Relaxed structures from a DFT study of interstitial Ag at the 90° Shockley partial in Ge (Fd-3m)

They can include metastable forms and reference structures, such as a clean host or a free molecule. Learned potentials proposed many of the starting structures, and made any amorphous part.

The defect in the dipole's cell (AgGe576, charge +1), relaxed in r2SCAN:
577
Lattice="19.6782 -19.7375 0.0104 21.9969 19.7375 -0.0297 0 0 16.0607" pbc="T T T"
Ge 20.507 -16.853 0.014
Ge 22.788 -16.015 0.013
Ge 15.739 -13.558 0.011
Ge 22.696 -13.557 0.009
Ge 18.057 -12.734 0.013
Ge 24.975 -12.692 0.006
Ge 11.007 -10.293 0.015
Ge 18.021 -10.268 0.009
Ge 24.948 -10.249 0.003
Ge 20.343 -9.452 0.007
Ge 20.368 -6.992 0.007
Ge 27.269 -6.993 -0.005
Ge 15.731 -6.159 0.001
Ge 22.692 -6.174 0.003
Ge 29.577 -6.193 0.017
Ge 8.612 -6.142 0.008
Ge 15.831 -3.689 0.002
Ge 22.783 -3.716 0.003
Ge 29.615 -3.744 0.033
Ge 3.831 -2.875 0.019
Ge 18.203 -2.879 0.001
Ge 25.118 -2.917 -0.004
Ge 18.515 -0.427 0.009
Ge 1.132 0.418 0.03
Ge 20.849 0.42 -0.01
Ge 35.535 2.832 0.005
Ge 7.673 2.919 -0.006
Ge 21.145 2.872 0.001
Ge 14.355 3.021 0.015
Ge 30.625 3.577 0.036
Ge 23.491 3.708 0.001
Ge 37.838 3.714 -0.006
Ge 16.658 3.765 0.003
Ge 30.648 6.098 0.009
Ge 16.72 6.201 0.005
Ge 23.606 6.169 -0.001
Ge 33.002 6.937 -0.011
Ge 19.024 7.007 -0.002
Ge 25.947 6.981 0.002
Ge 25.981 9.45 -0.003
Ge 12.159 9.457 -0.015
Ge 19.047 9.455 0
Ge 14.459 10.252 0.021
Ge 21.35 10.283 -0.008
Ge 28.315 10.263 0.008
Ge 21.317 12.74 -0.01
Ge 28.29 12.742 -0.006
Ge 16.724 13.498 -0.014
Ge 23.62 13.567 -0.012
Ge 23.525 16.027 -0.014
Ge 18.902 16.833 -0.016
Ge 31.934 -3.008 0.148
Ge 3.497 -0.411 0.081
Ge 7.95 0.451 0.071
Ge 14.435 12.684 0.054
Ge 13.922 0.643 0.274
Ge 32.537 -0.684 0.697
Ge 11.603 0.65 1.304
Ge 34.853 -0.623 1.738
Ge 11.041 3.003 1.84
Ge 12.198 -6.081 1.942
Ge 12.232 -3.576 1.874
Ge 8.716 7.068 1.936
Ge 17.053 -16.849 2.022
Ge 19.346 -16.011 2.023
Ge 19.238 -13.554 2.018
Ge 26.125 -13.525 1.998
Ge 14.509 -12.791 2.018
Ge 21.54 -12.73 2.014
Ge 14.502 -10.295 2.01
Ge 21.503 -10.273 2.011
Ge 28.377 -10.248 1.982
Ge 16.841 -9.462 2.019
Ge 30.691 -9.495 2.001
Ge 9.84 -9.433 2.025
Ge 23.807 -9.44 2.012
Ge 30.685 -7.075 2.009
Ge 16.873 -6.982 2.021
Ge 23.831 -6.989 2.011
Ge 9.844 -6.923 2.011
Ge 19.218 -6.171 2.017
Ge 26.143 -6.174 2.004
Ge 5.035 -3.686 2.033
Ge 19.32 -3.704 2.021
Ge 26.231 -3.721 2.012
Ge 35.227 -3.024 2.008
Ge 21.669 -2.878 2.012
Ge 28.541 -2.912 2.044
Ge 7.356 -2.824 2.042
Ge 14.676 -2.815 1.987
Ge 21.946 -0.423 1.996
Ge 28.771 -0.445 2
Ge 17.487 0.425 2.038
Ge 24.314 0.417 1.965
Ge 39.38 0.425 1.989
Ge 4.265 2.889 2.014
Ge 17.715 2.881 2.014
Ge 24.645 2.87 1.998
Ge 34.182 3.535 2.003
Ge 20.036 3.708 2.011
Ge 27.034 3.67 2.02
Ge 6.51 3.771 1.979
Ge 13.27 3.899 1.997
Ge 27.122 6.147 2.004
Ge 34.163 6.057 1.994
Ge 20.143 6.164 2.006
Ge 13.298 6.304 2.01
Ge 29.489 6.923 2.04
Ge 15.608 7.034 2.013
Ge 22.462 6.998 2.005
Ge 29.509 9.43 2.012
Ge 15.612 9.46 2.024
Ge 22.499 9.46 2.003
Ge 17.905 10.278 2.008
Ge 24.819 10.285 2.002
Ge 17.869 12.721 2.008
Ge 24.795 12.751 1.999
Ge 20.155 13.555 1.999
Ge 27.116 13.583 2.001
Ge 20.057 16.005 1.992
Ge 22.334 16.849 1.991
Ge 22.025 19.311 2.002
Ge 32.975 -6.289 2.103
Ge 15.174 -0.384 2.084
Ge 4.671 0.437 2.087
Ge 31.724 2.753 2.122
Ge 32.961 -3.866 2.165
Ge 7.085 -0.353 2.196
Ge 31.12 0.331 2.448
Ge 11.739 -0.355 3.607
Ge 35.783 0.365 3.846
Ge 11.13 -2.764 3.909
Ge 38.192 -0.438 3.937
Ge 9.886 3.855 3.861
Ge 9.872 6.278 3.92
Ge 20.516 -16.848 4.031
Ge 22.794 -16.008 4.031
Ge 15.731 -13.578 4.02
Ge 22.692 -13.558 4.023
Ge 18.052 -12.747 4.022
Ge 24.979 -12.728 4.016
Ge 11.007 -10.3 4.027
Ge 18.022 -10.281 4.021
Ge 24.938 -10.285 4.015
Ge 20.344 -9.46 4.019
Ge 27.231 -9.468 3.998
Ge 13.336 -9.426 4.008
Ge 20.375 -6.998 4.019
Ge 27.232 -7.042 4.01
Ge 13.35 -6.922 3.985
Ge 29.541 -6.309 4.012
Ge 22.695 -6.168 4.017
Ge 8.683 -6.053 4.03
Ge 15.712 -6.13 4.027
Ge 29.565 -3.904 4.028
Ge 36.341 -3.773 4.045
Ge 22.795 -3.711 4.015
Ge 15.785 -3.648 4.034
Ge 8.67 -3.532 4.022
Ge 3.802 -2.885 4.03
Ge 18.179 -2.864 4.03
Ge 25.117 -2.887 4.013
Ge 3.478 -0.421 4.036
Ge 25.342 -0.43 3.998
Ge 1.153 0.428 4.012
Ge 20.86 0.419 4.04
Ge 27.651 0.396 3.983
Ge 35.496 2.833 3.984
Ge 14.291 2.909 3.981
Ge 21.157 2.873 4.016
Ge 7.621 3.018 4.013
Ge 16.604 3.711 4.017
Ge 23.504 3.705 4.008
Ge 37.818 3.691 3.99
Ge 16.697 6.164 4.018
Ge 23.617 6.172 4.007
Ge 33 6.927 4.011
Ge 19.007 6.983 4.012
Ge 25.959 6.993 4.008
Ge 12.159 7.072 4.013
Ge 19.037 9.434 4.011
Ge 12.153 9.491 4.021
Ge 25.999 9.47 4.005
Ge 14.467 10.24 4.04
Ge 21.339 10.272 4.011
Ge 28.34 10.298 4.011
Ge 21.308 12.729 4.008
Ge 28.338 12.795 4.003
Ge 16.722 13.521 4.023
Ge 23.609 13.556 4.004
Ge 23.505 16.013 3.999
Ge 18.907 16.847 3.997
Ge 18.491 -0.41 4.088
Ge 14.033 0.447 4.063
Ge 28.162 2.824 4.051
Ge 30.609 3.578 4.149
Ge 30.646 6.084 4.08
Ge 14.454 12.661 4.076
Ge 31.797 -3.014 4.183
Ge 8.049 0.63 4.299
Ge 31.23 -0.671 4.757
Ge 10.359 0.641 5.341
Ge 28.912 -0.651 5.773
Ge 39.358 0.413 5.946
Ge 10.92 2.983 5.869
Ge 17.022 -16.861 6.033
Ge 19.325 -16.026 6.036
Ge 19.225 -13.566 6.034
Ge 26.123 -13.51 6.038
Ge 14.556 -12.738 6.027
Ge 21.53 -12.741 6.032
Ge 14.528 -10.26 6.013
Ge 21.492 -10.285 6.03
Ge 28.384 -10.259 6
Ge 23.795 -9.459 6.022
Ge 30.684 -9.463 6.036
Ge 9.838 -9.44 6.036
Ge 16.861 -9.445 6.025
Ge 16.89 -6.976 6.022
Ge 23.813 -7.012 6.025
Ge 30.679 -7.042 6.044
Ge 9.844 -6.935 6.033
Ge 19.231 -6.167 6.025
Ge 26.119 -6.209 6.018
Ge 12.192 -6.089 6.009
Ge 26.176 -3.773 6.023
Ge 5.017 -3.708 6.026
Ge 19.338 -3.706 6.024
Ge 12.219 -3.586 5.984
Ge 28.477 -3.029 6.01
Ge 21.684 -2.874 6.024
Ge 35.172 -2.924 6.027
Ge 7.318 -2.82 6.019
Ge 34.9 -0.456 5.953
Ge 21.974 -0.422 6.036
Ge 24.305 0.428 6.019
Ge 4.271 2.901 6.028
Ge 17.701 2.874 6.029
Ge 24.629 2.88 6.023
Ge 13.23 3.743 5.997
Ge 20.031 3.699 6.021
Ge 27 3.699 6.029
Ge 34.318 3.671 6.026
Ge 6.521 3.794 6.042
Ge 34.233 6.146 6.014
Ge 13.266 6.188 6.005
Ge 20.14 6.161 6.02
Ge 27.107 6.167 6.023
Ge 8.732 7.046 5.956
Ge 15.573 6.986 6.027
Ge 22.464 6.987 6.016
Ge 29.463 6.969 6.05
Ge 15.596 9.425 6.042
Ge 22.498 9.449 6.015
Ge 29.498 9.457 6.027
Ge 17.896 10.246 6.018
Ge 24.818 10.272 6.015
Ge 17.873 12.688 6.015
Ge 24.789 12.738 6.01
Ge 20.151 13.556 6.013
Ge 27.108 13.564 6.009
Ge 20.063 16.014 6.009
Ge 22.342 16.854 6.007
Ge 22.044 19.32 5.982
Ge 32.979 -6.275 6.086
Ge 32.957 -3.854 6.138
Ge 14.631 -2.813 6.068
Ge 6.804 -0.383 6.128
Ge 4.502 0.434 6.067
Ge 17.315 0.43 6.097
Ge 31.995 2.803 6.134
Ge 14.889 -0.345 6.203
Ge 32.627 0.393 6.43
Ge 10.228 -0.388 7.619
Ge 10.851 -2.8 7.915
Ge 27.928 0.353 7.855
Ge 36.043 0.381 7.927
Ge 9.889 3.842 7.911
Ge 20.508 -16.853 8.045
Ge 22.788 -16.016 8.043
Ge 15.738 -13.561 8.041
Ge 22.696 -13.558 8.039
Ge 18.056 -12.734 8.043
Ge 24.975 -12.693 8.037
Ge 11.009 -10.292 8.045
Ge 18.022 -10.267 8.039
Ge 24.947 -10.251 8.033
Ge 13.346 -9.451 8.023
Ge 20.344 -9.449 8.037
Ge 27.249 -9.435 8.008
Ge 13.377 -6.963 8
Ge 20.373 -6.987 8.038
Ge 27.268 -6.995 8.024
Ge 15.732 -6.158 8.032
Ge 22.697 -6.164 8.034
Ge 29.575 -6.195 8.047
Ge 8.612 -6.141 8.038
Ge 36.329 -3.799 8.007
Ge 8.528 -3.665 8.027
Ge 15.832 -3.688 8.033
Ge 22.8 -3.703 8.035
Ge 3.831 -2.875 8.05
Ge 18.204 -2.878 8.032
Ge 25.131 -2.877 8.026
Ge 18.517 -0.426 8.041
Ge 25.508 -0.432 7.958
Ge 38.346 -0.436 7.985
Ge 20.85 0.42 8.022
Ge 28.206 2.82 7.987
Ge 35.531 2.821 8.032
Ge 7.673 2.919 8.024
Ge 21.147 2.872 8.032
Ge 14.355 3.021 8.046
Ge 23.494 3.707 8.031
Ge 37.832 3.71 8.025
Ge 16.657 3.765 8.033
Ge 30.65 6.096 8.038
Ge 16.719 6.201 8.035
Ge 23.607 6.168 8.029
Ge 9.864 6.263 7.965
Ge 33 6.94 8.017
Ge 12.163 7.036 8.007
Ge 19.024 7.007 8.028
Ge 25.947 6.983 8.031
Ge 12.159 9.456 8.015
Ge 19.048 9.454 8.03
Ge 25.981 9.451 8.028
Ge 14.46 10.247 8.05
Ge 21.35 10.283 8.022
Ge 28.314 10.265 8.037
Ge 21.317 12.74 8.02
Ge 28.29 12.743 8.024
Ge 16.723 13.504 8.012
Ge 23.62 13.568 8.018
Ge 23.525 16.027 8.016
Ge 18.899 16.834 8.012
Ge 29.61 -3.75 8.055
Ge 3.498 -0.412 8.111
Ge 1.133 0.418 8.061
Ge 7.95 0.451 8.101
Ge 30.619 3.594 8.058
Ge 14.438 12.677 8.08
Ge 31.921 -2.991 8.174
Ge 13.921 0.644 8.305
Ge 32.491 -0.65 8.692
Ge 11.602 0.65 9.334
Ge 34.794 -0.638 9.751
Ge 12.232 -3.575 9.904
Ge 11.041 3.003 9.871
Ge 17.052 -16.851 10.05
Ge 19.237 -13.554 10.047
Ge 26.124 -13.526 10.028
Ge 14.508 -12.791 10.047
Ge 21.539 -12.73 10.044
Ge 14.503 -10.294 10.039
Ge 21.503 -10.273 10.041
Ge 28.376 -10.25 10.011
Ge 16.842 -9.461 10.049
Ge 30.69 -9.499 10.031
Ge 23.807 -9.439 10.042
Ge 30.684 -7.081 10.036
Ge 23.833 -6.987 10.04
Ge 9.844 -6.922 10.041
Ge 19.22 -6.169 10.047
Ge 26.143 -6.17 10.032
Ge 12.198 -6.08 9.972
Ge 26.235 -3.717 10.033
Ge 35.226 -3.026 10.034
Ge 21.673 -2.874 10.039
Ge 14.676 -2.815 10.017
Ge 21.961 -0.42 10.021
Ge 28.798 -0.447 9.98
Ge 24.334 0.411 9.967
Ge 39.375 0.422 10.012
Ge 4.265 2.888 10.044
Ge 17.715 2.882 10.045
Ge 24.653 2.864 10.024
Ge 34.177 3.536 10.025
Ge 20.036 3.708 10.04
Ge 27.046 3.658 10.016
Ge 6.509 3.77 10.009
Ge 13.27 3.899 10.027
Ge 27.126 6.138 10.025
Ge 34.163 6.058 10.02
Ge 20.143 6.165 10.036
Ge 13.297 6.304 10.04
Ge 15.608 7.033 10.044
Ge 22.462 6.998 10.034
Ge 8.716 7.066 9.967
Ge 29.507 9.434 10.041
Ge 22.498 9.46 10.033
Ge 17.904 10.278 10.037
Ge 24.819 10.285 10.032
Ge 17.869 12.72 10.033
Ge 24.795 12.751 10.03
Ge 20.154 13.555 10.029
Ge 27.116 13.583 10.032
Ge 20.056 16.005 10.018
Ge 22.333 16.848 10.021
Ge 22.022 19.31 10.031
Ge 19.345 -16.011 10.053
Ge 9.839 -9.432 10.053
Ge 16.874 -6.981 10.052
Ge 32.974 -6.298 10.124
Ge 5.035 -3.686 10.064
Ge 19.324 -3.702 10.051
Ge 28.546 -2.911 10.07
Ge 7.356 -2.824 10.073
Ge 15.173 -0.384 10.114
Ge 4.671 0.436 10.118
Ge 17.485 0.426 10.068
Ge 31.715 2.771 10.126
Ge 29.489 6.93 10.061
Ge 15.612 9.459 10.054
Ge 32.967 -3.879 10.169
Ge 7.085 -0.354 10.226
Ge 31.094 0.366 10.388
Ge 11.739 -0.355 11.638
Ge 35.773 0.355 11.842
Ge 11.13 -2.764 11.939
Ge 9.886 3.855 11.892
Ge 15.73 -13.58 12.049
Ge 24.979 -12.728 12.046
Ge 24.939 -10.285 12.044
Ge 20.344 -9.459 12.049
Ge 27.231 -9.468 12.027
Ge 13.336 -9.425 12.037
Ge 20.376 -6.998 12.048
Ge 27.233 -7.042 12.037
Ge 13.35 -6.92 12.015
Ge 29.543 -6.314 12.04
Ge 22.696 -6.167 12.046
Ge 29.572 -3.909 12.049
Ge 22.799 -3.71 12.042
Ge 25.122 -2.886 12.035
Ge 25.349 -0.429 12.011
Ge 38.188 -0.44 11.962
Ge 1.152 0.427 12.039
Ge 27.656 0.412 11.95
Ge 35.494 2.827 12.004
Ge 14.291 2.909 12.011
Ge 21.158 2.873 12.044
Ge 7.621 3.018 12.044
Ge 16.603 3.712 12.048
Ge 23.506 3.704 12.03
Ge 37.816 3.688 12.017
Ge 16.697 6.165 12.05
Ge 23.618 6.171 12.035
Ge 9.872 6.278 11.951
Ge 33.001 6.931 12.037
Ge 19.006 6.984 12.042
Ge 25.961 6.989 12.029
Ge 12.159 7.072 12.045
Ge 19.037 9.435 12.04
Ge 26 9.467 12.033
Ge 21.339 10.272 12.041
Ge 28.34 10.298 12.041
Ge 21.307 12.729 12.037
Ge 28.338 12.795 12.034
Ge 23.609 13.556 12.035
Ge 23.505 16.012 12.028
Ge 18.908 16.846 12.026
Ge 20.516 -16.849 12.06
Ge 22.794 -16.008 12.061
Ge 22.692 -13.558 12.053
Ge 18.051 -12.748 12.052
Ge 11.008 -10.297 12.055
Ge 18.022 -10.281 12.05
Ge 8.683 -6.053 12.06
Ge 15.713 -6.129 12.056
Ge 36.345 -3.782 12.063
Ge 15.785 -3.647 12.064
Ge 8.67 -3.532 12.053
Ge 3.801 -2.885 12.06
Ge 18.179 -2.863 12.058
Ge 3.478 -0.422 12.066
Ge 18.491 -0.41 12.115
Ge 14.032 0.447 12.093
Ge 20.861 0.419 12.059
Ge 28.163 2.835 12.063
Ge 30.645 6.094 12.101
Ge 12.153 9.49 12.051
Ge 14.467 10.24 12.07
Ge 14.453 12.66 12.101
Ge 16.723 13.515 12.051
Ge 31.812 -3.035 12.184
Ge 30.606 3.591 12.154
Ge 8.049 0.63 12.33
Ge 31.272 -0.674 12.651
Ge 10.358 0.641 13.372
Ge 28.919 -0.66 13.721
Ge 10.92 2.983 13.9
Ge 14.529 -10.257 14.043
Ge 28.385 -10.258 14.03
Ge 26.124 -6.206 14.046
Ge 12.192 -6.089 14.039
Ge 26.185 -3.768 14.045
Ge 12.219 -3.586 14.015
Ge 28.496 -3.033 14.041
Ge 21.682 -2.877 14.049
Ge 7.318 -2.821 14.049
Ge 34.977 -0.484 13.984
Ge 24.293 0.434 14.021
Ge 39.358 0.413 13.969
Ge 13.23 3.743 14.028
Ge 20.032 3.7 14.049
Ge 26.994 3.703 14.041
Ge 13.266 6.189 14.036
Ge 20.141 6.161 14.05
Ge 27.105 6.17 14.05
Ge 34.236 6.156 14.041
Ge 8.732 7.047 13.986
Ge 22.464 6.987 14.045
Ge 22.498 9.449 14.045
Ge 17.896 10.246 14.05
Ge 24.819 10.27 14.044
Ge 17.872 12.688 14.045
Ge 24.79 12.736 14.039
Ge 20.15 13.555 14.043
Ge 27.108 13.563 14.04
Ge 20.062 16.013 14.038
Ge 22.343 16.853 14.037
Ge 22.045 19.32 14.011
Ge 17.022 -16.861 14.061
Ge 19.325 -16.025 14.065
Ge 19.226 -13.565 14.064
Ge 26.123 -13.509 14.068
Ge 14.56 -12.734 14.056
Ge 21.531 -12.741 14.062
Ge 21.493 -10.284 14.06
Ge 23.797 -9.457 14.051
Ge 30.684 -9.462 14.067
Ge 9.838 -9.441 14.065
Ge 16.862 -9.444 14.055
Ge 16.889 -6.976 14.052
Ge 23.816 -7.009 14.054
Ge 30.681 -7.04 14.074
Ge 9.844 -6.935 14.063
Ge 32.982 -6.274 14.113
Ge 19.231 -6.168 14.054
Ge 5.017 -3.708 14.057
Ge 19.335 -3.707 14.052
Ge 35.185 -2.951 14.056
Ge 14.631 -2.814 14.097
Ge 21.965 -0.423 14.06
Ge 4.502 0.434 14.097
Ge 17.316 0.43 14.126
Ge 32.008 2.823 14.124
Ge 4.271 2.901 14.058
Ge 17.701 2.874 14.058
Ge 24.624 2.885 14.051
Ge 34.338 3.682 14.052
Ge 6.521 3.794 14.072
Ge 15.573 6.988 14.058
Ge 29.462 6.967 14.076
Ge 15.595 9.428 14.074
Ge 29.498 9.456 14.058
Ge 32.958 -3.852 14.159
Ge 6.804 -0.383 14.159
Ge 14.89 -0.346 14.233
Ge 32.691 0.389 14.341
Ge 10.228 -0.388 15.65
Ag 30.37 0.507 15.622
Ge 10.851 -2.801 15.946
Ge 27.782 0.373 15.946
Ge 9.889 3.842 15.941
Ge 27.25 -9.433 16.038
Ge 13.376 -6.964 16.03
Ge 36.334 -3.806 16.045
Ge 25.396 -0.472 15.99
Ge 38.364 -0.436 16.017
Ge 36.067 0.399 15.961
Ge 28.161 2.845 16.033
Ge 9.865 6.264 15.995
Ge 12.163 7.037 16.038
Ge 13.346 -9.453 16.054
Ge 8.528 -3.665 16.058
